Computed values

[r²SCAN] K3Ba3IrO8 (space group R-3m, No. 166): electric field gradient V_zz at Ir = 1.90 ×10²¹ V/m², Ir-site field-gradient asymmetry parameter = 0.00, absolute value of the nuclear quadrupole coupling constant of iridium = 37.5 MHz, highest NQR transition frequency for Ir = 18.8 MHz
[r²SCAN] CuBe2GaS4 (space group I-42m, No. 121): electron-polaron mass m_pol = 0.68 mₑ, hole polaron effective mass = 1.1 mₑ